compound  space group  system  method  result
tetragonal Hf₂ZrTiO₈  I4̄, no. 82  -  r2SCAN+D3(BJ)  cell volume per atom 10.9 Å^3/atom
monoclinic MnFe₅Sn₂Ge₂  Cm, no. 8  uniaxially strained by +1% along [100]  GGA-PBE  distance from Sn to its farthest first-shell neighbor 3.007 Å; mean lateral strain ε_lat -0.278 %